rev-vdW-DF2 gives the reaction SiH2I* → SiH2* + I* on Si-terminated C49-TiSi2(021) (axes a < c < b) (remark: not checked against measurements) a reaction energy (each species adsorbed separately) of -0.51 eV.
RPBE on rescaled r2SCAN geometries gives a free-standing 0.47 nm diameter [010] nanowire of RhSi (space group Pnma) (4 atoms per repeat, as Rh2Si2) a density of states at the Fermi level of 0.782 states/(eV atom).
LAK on r2SCAN geometries gives an In atom (bonded to 5 O; 3.65 Å from the defect) at interstitial H (charge +1; as a hydroxyl; nearest metals In at 2.7 Å, In at 2.7 Å, In at 2.8 Å, In at 3.0 Å and In at 3.1 Å) in amorphous In-Ga-Zn oxide (In:Ga:Zn = 4:1:1) (remark: such values missed their lab check, which had only other elements; a learned potential made the glass; the structure isn't a minimum in HSE06; includes a lasting rearrangement of the glass) a quadrupole coupling C_Q of ¹¹⁵In of 209 MHz.
transition-state theory on rev-vdW-DF2//r2SCAN+rVV10 gives the etch step (*N)2(*NH)Si(OCH3) + HF(g) → (*N)2SiF(OCH3)···*NH2 (HF adding across the Si-N back bond (to *NH)) on β-Si3N4(0001) with 6.0 NH2 and 6.0 NH per nm² (1.50 nm² cell) (remark: r2SCAN+rVV10 missed its lab check on barriers) a log10 of the rate of crossing the barrier in s⁻¹ (from the gas at 1 Torr, per free site, 250 °C) of -4.3, a log10 of the rate of crossing the barrier in s⁻¹ (from the gas at 1 Torr, per free site, 600 °C) of -1.7, a log10 of the rate constant of crossing the barrier in s⁻¹ (from the adsorbed state, 25 °C) of -10.9, a log10 of the rate constant of crossing the barrier in s⁻¹ (from the adsorbed state, 250 °C) of -0.9 and a log10 of the rate constant of crossing the barrier in s⁻¹ (from the adsorbed state, 600 °C) of 4.4.
harmonic free energies on optB88-vdW//rev-vdW-DF2 gives the NO(ads) layer on NiSi(010) (Ni/Si-term., b < a < c) (slab cell with a surface area of 1.16 nm²) (remark: not checked against measurements; rough, and ignores reactions; a lower bound, as no denser layer was counted) an equilibrium coverage (200 °C, under 10 Pa of NO) of 8.7 per nm².
rev-vdW-DF2 on r2SCAN+rVV10 geometries gives one CH4 molecule in low-k organosilicate glass (SiCOH) with a 2:3 CH3:Si ratio (Si27C18O45H54 supercell) (lowest-energy solute site in one amorphous cell, centred 1.04 Å from the nearest atom of the solute-free host, minimum solute–host separation r(H–H) = 2.46 Å) (remark: not checked against measurements; the glass is a bond-switching model) a solution energy (from the free gas, negative if bound) of -0.18 eV.
HSE06 on r2SCAN+rVV10 geometries gives a freestanding ZrO2 membrane with (111) faces and 3 cation layers, derived from the centrosymmetric Pbcn polymorph (pristine surface, indexed using lattice parameters 5.0, 5.6 and 5.2 Å) (remark: not checked against measurements; the Pbcn crystal isn't quite a minimum; the film left that phase as it relaxed, and what it became depends on the search; the k-mesh can miss a band edge) an ionisation energy (mean of both faces) of 7.84 eV, an electron affinity (mean of both faces) of 2.38 eV and a computed band gap (counting any surface states) of 5.5 eV.
CCSD(T)//ωB97X-D3(BJ) predicts that the gas-phase EI fragmentation MnH(CO)3 + e⁻ → [Mn(CO)3]⁺ + H + 2e⁻ (remark: not checked against measurements; some of this molecule's thresholds have a large triples correction; a ground state's spin is unsure; spin-contaminated) has a thermochemical threshold energy at 0 K of 9.14 eV.